Simulation summary

Task: estimate the HSE06, as a correction to r²SCAN+rVV10 result for the (001) face of RbBa$_3$Hf$_3$O$_8$F$_3$ [P4/nmm] (against: CdTe).
Answer: ionisation energy by HSE06 4.27 eV and electron affinity by HSE06 -0.78 eV

Task: estimate the HSE06, with the vacuum from r²SCAN result for the (0001) surface of Ba2SnB6O12 [R-3].
Answer: ionisation energy by HSE06 5.14 eV and electron affinity by HSE06 0.66 eV

Task: estimate the HSE06, as a correction to r²SCAN result for the (101) face of CdNiHf$_2$O$_7$ [Cmcm] (remark: a learned potential puts a cut that couldn't be used 0.13 J/m² lower).
Answer: ionisation energy by HSE06 7.90 eV and electron affinity by HSE06 6.00 eV

Task: estimate the HSE06, as a correction to r²SCAN+rVV10 result for the (20$\bar{1}$) face of YScBr$_3$ [C2/m] (against: TiO2).
Answer: ionisation energy by HSE06 4.22 eV and electron affinity by HSE06 3.14 eV

Task: estimate the HSE06, as a correction to r²SCAN+rVV10 result for the (101) face of ordered Rb$_2$Se$_{0.5}$S$_{0.5}$ [P4/mmm].
Answer: ionisation energy by HSE06 3.46 eV and electron affinity by HSE06 at the most stable face 0.65 eV

Q: What does HSE06, as a correction to r²SCAN+rVV10 give for the (11$\bar{2}$0) face of ferroelectric lithium metatantalate [R3c] (against: InP) (remark: a learned potential puts a cut that couldn't be used 0.36 J/m² lower)?
A: The ionisation energy by HSE06 is 9.04 eV and the electron affinity by HSE06 is 3.63 eV.

Q: What does HSE06, as a correction to r²SCAN+rVV10 give for the (100) face of ordered Ga$_{0.25}$Al$_{0.75}$P [P2$_1$/c] (against: water)?
A: The ionisation energy by HSE06 is 5.97 eV and the electron affinity by HSE06 is 3.38 eV.

Task: estimate the HSE06, as a correction to r²SCAN+U+rVV10 result for the (0001) face of NiTcAsO$_7$ [P$\bar{3}$].
Answer: ionisation energy by HSE06 9.67 eV and electron affinity by HSE06 at the most stable face 5.45 eV

Task: estimate the HSE06, as a correction to r²SCAN+rVV10 result for the (001) face of Mn$_4$O$_4$(HF)$_2$(H$_5$O$_2$)(OH)$_4$F$_5$ [P$\bar{1}$] (remark: from the mean of two faces 0.4 eV apart).
Answer: ionisation energy by HSE06 8.98 eV and electron affinity by HSE06 at the most stable face 6.34 eV

Task: estimate the HSE06, as a correction to r²SCAN+rVV10 result for the (010) face of Ac$_2$SiO$_4$Te [Pbcm].
Answer: ionisation energy by HSE06 5.25 eV and electron affinity by HSE06 1.79 eV

Task: estimate the HSE06, as a correction to r²SCAN+rVV10 result for the (0001) face of ordered In$_{0.5}$Al$_{0.5}$GeSe [R3m] (against: TiO2) (remark: from the mean of two unlike faces).
Answer: ionisation energy by HSE06 5.29 eV and electron affinity by HSE06 4.00 eV

Task: estimate the HSE06, as a correction to r²SCAN+rVV10 result for the (001) surface of BiO(NO3) [Ibca].
Answer: ionisation energy by HSE06 9.49 eV and electron affinity by HSE06 at the most stable face 5.50 eV

Task: estimate the HSE06, as a correction to r²SCAN result for the (010) face of Ca$_2$ErTaO$_6$ [Pc] (against: GaAs) (remark: 4f levels left out).
Answer: ionisation energy by HSE06 7.18 eV and electron affinity by HSE06 1.04 eV

Q: What does HSE06, as a correction to r²SCAN+U+rVV10 give for the (01-12) surface of TiV(PO4)3 [R-3]?
A: The ionisation energy by HSE06 is 10.28 eV and the electron affinity by HSE06 at the most stable face is 7.44 eV.

Task: estimate the HSE06, as a correction to r²SCAN+rVV10 result for the (0001) face of nickel diarsenate (Ni$_2$As$_2$O$_7$) [P$\bar{3}$].
Answer: ionisation energy by HSE06 10.45 eV and electron affinity by HSE06 at the most stable face 7.80 eV

Task: estimate the HSE06, as a correction to r²SCAN+rVV10 result for the (010) face of K$_2$AlAsS [Pbam].
Answer: ionisation energy by HSE06 3.13 eV and electron affinity by HSE06 at the most stable face 0.49 eV

Task: estimate the HSE06, as a correction to r²SCAN+rVV10 result for the (10-1) surface of Cs8TaNbAs2S6 [P1] (remark: about 0.4 eV more on a face of like energy).
Answer: ionisation energy by HSE06 3.21 eV and electron affinity by HSE06 at the most stable face 0.65 eV

Q: What does HSE06, as a correction to r²SCAN give for the (201) face of SmHfTaO$_6$ [P2$_1$2$_1$2$_1$] (against: GaAs) (remark: about 0.9 eV more on a face of like energy; 4f levels left out)?
A: The ionisation energy by HSE06 is 7.33 eV and the electron affinity by HSE06 is 1.48 eV.

Task: estimate the HSE06, as a correction to r²SCAN+rVV10 result for the (010) face of PtBr$_2$F$_2$ [Pmna].
Answer: ionisation energy by HSE06 8.24 eV and electron affinity by HSE06 6.59 eV

Q: What does HSE06, as a correction to r²SCAN+rVV10 give for the (10$\bar{1}$2) face of TlGeAsO$_6$ [P$\bar{3}$1c]?
A: The ionisation energy by HSE06 is 9.14 eV and the electron affinity by HSE06 is 6.64 eV.

Q: What does HSE06, as a correction to r²SCAN+rVV10 give for the (0001) surface of W4Mo5Se6S36 [P3] (against: water) (remark: about 0.4 eV more on a face of like energy)?
A: The ionisation energy by HSE06 is 5.77 eV and the electron affinity by HSE06 is 3.47 eV.

Task: estimate the HSE06, as a correction to r²SCAN+rVV10 result for the (001) face of Cs$_2$Cu$_2$TiGeO$_6$ [Cm] (remark: a learned potential puts a cut that couldn't be used 0.14 J/m² lower).
Answer: ionisation energy by HSE06 5.20 eV and electron affinity by HSE06 at the most stable face 1.69 eV

Task: estimate the HSE06, as a correction to r²SCAN+rVV10 result for the (010) surface of CsCu2VS4 [Ama2].
Answer: ionisation energy by HSE06 4.62 eV and electron affinity by HSE06 at the most stable face 2.46 eV

Q: What does HSE06, as a correction to r²SCAN+rVV10 give for the (10$\bar{1}$) face of KNa$_2$BiO$_4$ [P2/c]?
A: The ionisation energy by HSE06 is 5.82 eV and the electron affinity by HSE06 is 3.01 eV.

Q: What does HSE06, as a correction to r²SCAN+rVV10 give for the (0001) face of Dy$_6$OsO$_{12}$ [R$\bar{3}$] (remark: 4f levels left out)?
A: The ionisation energy by HSE06 is 5.76 eV and the electron affinity by HSE06 is 4.41 eV.

Q: What does HSE06, as a correction to r²SCAN+rVV10 give for the (001) surface of KNaGa2Ti4O12 [P21/m] (against: Si)?
A: The ionisation energy by HSE06 is 5.90 eV and the electron affinity by HSE06 is 1.07 eV.

Task: estimate the HSE06, as a correction to r²SCAN+rVV10 result for the (001) face of ordered RbAgTe$_{0.5}$S$_{0.5}$ [Pmma].
Answer: ionisation energy by HSE06 2.24 eV and electron affinity by HSE06 at the most stable face 0.58 eV

Task: estimate the HSE06, as a correction to r²SCAN+rVV10 result for the (201) surface of Li6MgTe4 [P42/nmc].
Answer: ionisation energy by HSE06 5.11 eV and electron affinity by HSE06 1.78 eV

Task: estimate the HSE06, as a correction to r²SCAN+rVV10 result for the (010) face of stibioclaudetite (SbAsO$_3$) [P2$_1$/c].
Answer: ionisation energy by HSE06 6.22 eV and electron affinity by HSE06 at the most stable face 1.76 eV

Task: estimate the HSE06, as a correction to r²SCAN+rVV10 result for the (001) face of RbW$_2$O$_4$F$_5$ [P2/c].
Answer: ionisation energy by HSE06 10.24 eV and electron affinity by HSE06 at the most stable face 5.78 eV

Q: What does HSE06, as a correction to r²SCAN+rVV10 give for the (110) face of Cs$_2$AgScF$_6$ [Fm$\bar{3}$m] (against: InP) (remark: about 1.6 eV less on a face of like energy)?
A: The ionisation energy by HSE06 is 7.40 eV and the electron affinity by HSE06 is 1.67 eV.

Q: What does HSE06, as a correction to r²SCAN+rVV10 give for the (001) face of Ba$_2$HfSe$_2$S$_2$ [I4/mmm]?
A: The ionisation energy by HSE06 is 5.11 eV and the electron affinity by HSE06 at the most stable face is 3.74 eV.